DFT results

## monoclinic calcium silver bismuth sulfide (CaAgBiS3) (No. 11)
DFT-r2SCAN results
K/G: 2.27
longitudinal sound velocity: 3.77 km s⁻¹
speed of sound (transverse waves): 1.99 km s⁻¹
average sound velocity: 2.22 km s⁻¹
θ_D: 231 K
theoretical minimum κ_L: 0.53 W/mK